Within LAK on r2SCAN geometries, an O atom (bonded to 3 In and 1 Zn; 3.27 Å from the defect) at an O vacancy with one H 3.4 Å away (charge -1; as H on metal; the missing O was bonded to 3 In and 1 Zn; the metals nearest to the vacant site are Zn at 1.6 Å, In at 1.9 Å, In at 1.9 Å, In at 2.8 Å and In at 3.4 Å) in a-In-Zn-O (cation ratio In:Zn = 1:1) (remark: such values missed their lab check; a learned potential made the glass; it may ionize in a larger cell; metals trap two of the electrons, and in HSE06 such forms are almost never as stable as charge +1) is found to have a ¹⁷O quadrupole coupling constant (C_Q) of 2.61 MHz.
An O atom (bonded to 1 In, 1 Ga and 1 Zn; 2.94 Å from the defect) at interstitial H (charge -1; as H on metal; nearest metals Zn at 1.7 Å, Zn at 1.7 Å, Zn at 3.1 Å, Zn at 3.1 Å and Zn at 3.3 Å) in amorphous phase of In-Ga-Zn-O with 1:3:6 cation stoichiometry was studied in r²SCAN (remark: such values missed their lab check; a learned potential made the glass; usually not the lowest form at this charge), where its ¹⁷O quadrupole coupling constant (C_Q) equals 3.57 MHz and its ηQ equals 0.35.
An O atom (bonded to 3 In at 2.08 to 2.21 Å) in amorphous phase of In-Ga-Zn-O with 3:2:1 cation stoichiometry (defect-free, quenched sample 4) was studied in r²SCAN (remark: such values missed their lab check; a learned potential made the glass), where its ¹⁷O quadrupole coupling constant (C_Q) equals 5.48 MHz and its ηQ equals 0.23.
An O atom (bonded to 1 In and 3 Zn; 3.83 Å from the defect) at an O vacancy holding two H (charge +2; as one H on metal and a hydroxyl; the missing O was bonded to 4 Zn; nearest metals Zn at 1.9 Å, Zn at 2.0 Å, Zn at 2.2 Å, Zn at 2.4 Å and Zn at 2.7 Å) in a-In-Zn-O (cation ratio In:Zn = 1:5) was studied in HSE06 on r2SCAN geometries (remark: such values missed their lab check; a learned potential made the glass), where its ¹⁷O quadrupole coupling constant (C_Q) equals 2.77 MHz.
An O atom (bonded to 1 In, 1 Ga and 1 Zn; 2.75 Å from the defect) at an O vacancy holding one H (charge -1; as H on metal; the missing O was bonded to 1 In, 1 Ga and 2 Zn; nearest metals Zn at 1.9 Å, Zn at 2.0 Å, Ga at 2.2 Å, In at 2.2 Å and Ga at 3.4 Å) in amorphous phase of In-Ga-Zn-O with 1:4:1 cation stoichiometry was studied in r²SCAN (remark: such values missed their lab check; a learned potential made the glass; metals trap two of the electrons, and in HSE06 such forms are almost never as stable as charge +1; includes a lasting rearrangement of the glass), where its ¹⁷O quadrupole coupling constant (C_Q) equals 4.43 MHz and its ηQ equals 0.42.
Within HSE06 on r2SCAN geometries, an O atom (bonded to 3 In; 3.63 Å from the defect) at an O vacancy (charge +2; the missing O was bonded to 3 In; nearest metals In at 2.0 Å, In at 2.5 Å, In at 3.4 Å, In at 3.5 Å and In at 3.7 Å) in a-In-Zn-O (cation ratio In:Zn = 2:1) (remark: such values missed their lab check; a learned potential made the glass) is found to have a ¹⁷O quadrupole coupling constant (C_Q) of 5.23 MHz.
An O atom (bonded to 3 In and 1 Ga at 2.07 to 2.57 Å) in amorphous phase of In-Ga-Zn-O with 3:1:1 cation stoichiometry (defect-free, quenched sample 7) was studied in HSE06 on r2SCAN geometries (remark: such values missed their lab check; a learned potential made the glass; the sign means little, as η is near 1), where its ¹⁷O quadrupole coupling constant (C_Q) equals 3.35 MHz.
An O atom (bonded to 2 Ga and 2 Zn at 1.88 to 2.06 Å) in a-Ga-Zn-O (cation ratio Ga:Zn = 1:1) (defect-free, quenched sample 3) was studied in r²SCAN (remark: such values missed their lab check; a learned potential made the glass; the sign means little, as η is near 1), where its ¹⁷O quadrupole coupling constant (C_Q) equals 3.16 MHz and its ηQ equals 0.90.
Within HSE06 on r2SCAN geometries, an O atom (bonded to 2 In and 2 Ga; to 2 In and 1 Ga without the defect; 3.58 Å from the defect) at interstitial H (charge -1; as a hydroxyl; nearest metals Ga at 2.4 Å, Ga at 2.5 Å, Ga at 2.7 Å, Ga at 2.8 Å and In at 3.2 Å) in amorphous In-Ga oxide (In:Ga = 1:2) (remark: such values missed their lab check; a learned potential made the glass; it may ionize in a larger cell; metals trap two of the electrons, and in HSE06 such forms are almost never as stable as charge +1) is found to have a ¹⁷O quadrupole coupling constant (C_Q) of -3.44 MHz.
An O atom (bonded to 1 In and 2 Ga; 2.86 Å from the defect) at an O vacancy with one H 2.3 Å away (charge -1; as H on metal; the missing O was bonded to 1 In and 2 Ga; the metals nearest to the vacant site are Ga at 1.5 Å, Zn at 1.6 Å, Zn at 2.3 Å, Ga at 2.5 Å and Ga at 3.0 Å) in InGaZnO4 in the amorphous phase was studied in HSE06 on r2SCAN geometries (remark: such values missed their lab check; a learned potential made the glass; metals trap two of the electrons, and in HSE06 such forms are almost never as stable as charge +1), where its ¹⁷O quadrupole coupling constant (C_Q) equals 6.23 MHz.
An O atom (neighbours Zn at 2.03 Å (which has 3 O), In at 2.15 Å (5 O), Zn at 2.16 Å (4 O), In at 2.26 Å (5 O); 2.55 Å from the defect) at an O vacancy holding one H (charge -1; as H on metal; the missing O was bonded to 1 In and 3 Zn; nearest metals Zn at 1.7 Å, Zn at 1.9 Å, In at 2.0 Å, Zn at 2.1 Å and Zn at 3.3 Å) in amorphous phase of In-Ga-Zn-O with 3:1:2 cation stoichiometry was studied in r²SCAN (remark: such values missed their lab check; a learned potential made the glass; it may ionize in a larger cell; metals trap two of the electrons, and in HSE06 such forms are almost never as stable as charge +1), where its ¹⁷O quadrupole coupling constant (C_Q) equals 4.75 MHz and its ηQ equals 0.26.
Within HSE06 on r2SCAN geometries, an O atom (bonded to 4 In at 2.14 to 2.19 Å) in amorphous In-Ga-Zn oxide (In:Ga:Zn = 10:1:1) (defect-free, quenched sample 5) (remark: such values missed their lab check; a learned potential made the glass) is found to have a ¹⁷O quadrupole coupling constant (C_Q) of 2.56 MHz.